Formula & Space group & Theory & Computed band gap including spin-orbit coupling [eV] \\
\hline
tetragonal intermetallic HfNi$_{12}$Zn$_{2}$Ga & P4/mmm & r2SCAN meta-GGA & 0.00 \\